First-principles data

Calculations on CH2(ads) on CH3-precovered Ru(0001) with a CH3 areal density of 5.9 × 10^14 cm⁻² (A = 1.02 nm²) with rev-vdW-DF2 yield a d_min(C–Ru), adsorbate C to surface Ru of 2.05 Å, a d_min(H–Ru), adsorbate H to surface Ru of 1.75 Å and a length of the longest C-H bond within the adsorbed species of 1.26 Å.

Calculations on CH3C(CH)C(CH)CH3 on Al/Ru-terminated RuAl(110) with rev-vdW-DF2 yield a d_min(C–Ru), adsorbate C to surface Ru of 2.06 Å, a d_min(C–Al), adsorbate C to surface Al of 2.17 Å, a d_min(H–Ru), adsorbate H to surface Ru of 1.88 Å, a C–H bond distance in the adsorbate of 1.19 Å and a length of the longest C-C bond within the adsorbed species of 1.50 Å.